First-principles data

LDA predicts that MgGaAlSe2STe (space group P1) (remark: doubtful: it includes the strain energy of another functional's geometry) has an E<sub>form</sub> of -0.82 eV/atom.